According to r2SCAN, tetragonal AlAs₅In₄ (space group I-4, no. 82) (constrained to the In₄AlP₅ lattice) has a mean NN distance of 2.465 Å and a mean bond length between the As site and its 4 nearest neighbours of 2.520 Å.
According to r2SCAN, ZrNiSi2 (space group Pmma) (on the lattice of ZrTiSi2) has a mean NN distance of 2.451 Å and a mean bond length between the Ni site and its 7 nearest neighbours of 2.548 Å.
At the HSE06 level, rhombohedral Ba₂CN₂O (space group R-3m, no. 166) (constrained to the Sr₂CN₂O lattice) shows a mean NN distance of 1.910 Å and a mean bond length between the Ba site and its 6 nearest neighbours of 2.616 Å.
According to PBEsol, tetragonal ClF₅Si₂ (space group I4mm, no. 107) (remark: doubtful) has a mean NN distance of 1.750 Å and a lattice parameter c of 10.94 Å.
At the r2SCAN level, argutite (germania) (shear strain of +3% between the [001] and [100] directions) shows a mean NN distance of 1.867 Å, a min. Ge–1NN distance of 1.867 Å and a distance from germanium to the furthest atom in its first coordination sphere of 1.909 Å.
At the r2SCAN level, cubic CuGaRhTi (space group F-43m, no. 216) (constrained to the TiRhCuSn lattice) shows a mean NN distance of 2.711 Å and a mean bond length between the Ga site and its 8 nearest neighbours of 2.711 Å.
According to r2SCAN+rVV10, monoclinic AlF₆Ni (space group C2/m, no. 12) (constrained to the PtAlF₆ lattice) has a mean NN distance of 1.819 Å and a mean bond length between the Ni site and its 6 nearest neighbours of 1.954 Å.
At the HSE06 level, monoclinic Mg₂OS₃Sn (space group Cm, no. 8) (shear strain of +5.4% between the [001] and [010] directions) shows a mean NN distance of 2.230 Å, a min. Sn–1NN distance of 2.152 Å and a distance from tin to the furthest atom in its first coordination sphere of 2.218 Å.
At the HSE06 level, tetragonal AgBr₄CoCu (space group I-4, no. 82) (uniaxial ε_[110] = +3%, ε⊥ = 0) shows a mean NN distance of 2.486 Å, a min. Ag–1NN distance of 2.739 Å and a distance from silver to the furthest atom in its first coordination sphere of 2.745 Å.
At the r2SCAN level, monoclinic Cs₂I₄InNa (space group P2/m, no. 10) (biaxially strained by +3% in the (001) plane, cell otherwise fixed) shows a mean NN distance of 3.582 Å, a min. In–1NN distance of 3.582 Å and a distance from indium to the furthest atom in its first coordination sphere of 3.590 Å.
According to r2SCAN, hexagonal AlB₈Hf₂Ta (space group P6/mmm, no. 191) (constrained to the TaNb₂AlB₈ lattice) has a mean NN distance of 1.981 Å and a mean bond length between the Hf site and its 12 nearest neighbours of 2.486 Å.
At the PBEsol level, GaTlF6 (space group R-3) shows a mean NN distance of 1.934 Å, a lattice parameter a of 5.183 Å, a lattice parameter c of 14.09 Å and a mean bond length between the Ga site and its 6 nearest neighbours of 1.900 Å.
At the r2SCAN level, Cu2SiS3 (space group Cmc21) (+2% uniaxial strain along [100], other dimensions held) shows a mean NN distance of 2.182 Å, a min. Si–1NN distance of 2.107 Å and a distance from silicon to the furthest atom in its first coordination sphere of 2.256 Å.
According to r2SCAN, D022 tantalum trialuminide (space group I4/mmm, no. 139) (biaxially strained by +2% in the (001) plane, cell otherwise fixed) has a mean NN distance of 2.767 Å, a min. Al–1NN distance of 2.767 Å and a distance from aluminum to the furthest atom in its first coordination sphere of 2.889 Å.
At the r2SCAN level, cubic Ca₂PdRh (space group Fm-3m, no. 225) (constrained to the Ca₂PdAu lattice) shows a mean NN distance of 3.082 Å and a mean bond length between the Rh site and its 8 nearest neighbours of 3.082 Å.
According to r2SCAN, cubic PtRuScZr (space group F-43m, no. 216) (biaxially strained by +2% in the (001) plane, cell otherwise fixed) has a mean NN distance of 2.870 Å, a min. Ru–1NN distance of 2.870 Å and a distance from ruthenium to the furthest atom in its first coordination sphere of 2.870 Å.